Computed values

Calculations on LiGe2As3 (Cmc21) with r2SCAN yield a formation enthalpy of -0.20 eV/atom.
With r2SCAN, we obtain for ScTeCl (Pmmn) a net spin moment of 0.00 μB/atom.